{"compound": "a-InGaZnO4 at a low density of 5.24 g/cm³", "system": "O atom (bonded to 1 In, 2 Ga and 1 Zn; 2.53 Å from the defect) at an O vacancy (charge 0; the missing O was bonded to 1 In, 1 Ga and 2 Zn; nearest metals Ga at 1.5 Å, In at 1.9 Å, Zn at 2.4 Å, Zn at 2.5 Å and Zn at 3.6 Å)", "method": "LAK on r2SCAN geometries", "remark": "such values missed their lab check; a learned potential made the glass", "¹⁷O quadrupolar coupling constant C_Q [MHz]": -3.30}